First-principles data

Ca2Ir4Ge3Si [P-4m2, #115] / r²SCAN / interband ε2 (3 eV): 10 / interband ε2 (5 eV): 5.9
PtIn6Ga2O8 [Fm-3m, #225] / GW (G0W0 from r2SCAN) / calculated band gap: 1.8 eV